First-principles data

| crystal | symmetry | system | method | result | experimental value |
|---|---|---|---|---|---|
| B1 CaO | - | +0.8% biaxial strain in the (111) plane | DFT-HSE06 | calculated minimum direct band gap 5.658 eV | unstrained CaO (NaCl type, Fm-3m): smallest direct gap = 6.88 eV (single crystal, 2 K, direct gap at X point) |
| MgBeSbH | P3m1, #156 | - | DFT-PBEsol | bulk modulus 59 GPa | - |